* InGaSSe2 in R3m, no. 160: rVV10 (remark: without LO-TO splitting) highest zone-center phonon 370 cm⁻¹
* CaLaAuCu in P3m1, no. 156: PET-OMat-S (machine-learned potential) (remark: without LO-TO splitting) highest zone-center phonon 211 cm⁻¹
* Rb2AuBr in R-3m: SevenNet-0+D3(BJ) (machine-learned potential) (remark: doubtful: it relaxed to a cell whose proportions differ from the given one's by over 8%; without LO-TO splitting) highest zone-center phonon 95 cm⁻¹
* BaPdZn2Si in I4mm, no. 107, +1.5% shear, axes [110] and [001]: GGA-PBEsol (remark: without LO-TO splitting) highest zone-center phonon 285 cm⁻¹
* TiTaCSe2 in P3m1, no. 156: r2SCAN+D3(BJ) (remark: without LO-TO splitting) highest zone-center phonon 573 cm⁻¹
* ScZrZnCd in I4/mmm, on the lattice of YZrZnCd: PET-MAD-S 1.6 (machine-learned potential) (remark: without LO-TO splitting) highest zone-center phonon 202 cm⁻¹
* HfMoB4 in Immm, no. 71: MACE-MPA-0 (machine-learned potential) (remark: without LO-TO splitting) highest zone-center phonon 823 cm⁻¹
* SrLa2O4 in Fd-3m, no. 227: GGA-PBEsol (remark: without LO-TO splitting) highest zone-center phonon 479 cm⁻¹
* CuIn2 in I4/mcm, on the lattice of AuIn2: PET-OMat-S (machine-learned potential) (remark: doubtful: it relaxed to a cell whose proportions differ from the given one's by over 8%; without LO-TO splitting) highest zone-center phonon 118 cm⁻¹
* MoCoRh5Pb in Pmmm, no. 47: r²SCAN (remark: without LO-TO splitting) highest zone-center phonon 242 cm⁻¹
* BaHgAsH in P4/nmm, -1.5% biaxial strain in the (001) plane, other dimensions held: GGA-PBEsol (remark: without LO-TO splitting) highest zone-center phonon 803 cm⁻¹
* Cr2AlB in P63/mmc, no. 194: HSE (remark: without LO-TO splitting) highest zone-center phonon 753 cm⁻¹
* CsNaPdH2 in R3m: PET-OMat-S (machine-learned potential) (remark: without LO-TO splitting) highest zone-center phonon 1821 cm⁻¹
* Pb3PtS7Te in R3m, no. 160: rev-vdW-DF2 (remark: doubtful: differences from other cells or methods may come from unequal k-meshes, smearings or other settings; without LO-TO splitting) highest zone-center phonon 306 cm⁻¹
* Ca3Sc4O9 in R3: MACE-MPA-0 (machine-learned potential) (remark: without LO-TO splitting) highest zone-center phonon 679 cm⁻¹
* CdHg4SeTe4 in R3m, no. 160, (11-20) plane strained biaxially by +4.5%, remaining dimensions unchanged: SevenNet-l3i5 (machine-learned potential) (remark: without LO-TO splitting) highest zone-center phonon 147 cm⁻¹